Calculated properties

When a bilayer of H-WSTe (S-W-Te from the bottom) sliding from AbA BcB to AbA CaC stacking (bottom-up stacking notation, uppercase anions) is calculated with optB86b-vdW (remark: not checked against measurements; rough, as the gap is nearly or fully closed), the Δ(V_vac,top − V_vac,bottom) is 102.7 mV and the 2D switchable OOP polarization (half the absolute change in dipole moment per area) is 0.454 pC/m.